Compound & Symmetry & Theory & Formation enthalpy [eV/atom] \\
\hline
monoclinic Ag3Co3SSe5 & Cm & GGA-PBEsol & -0.22 \\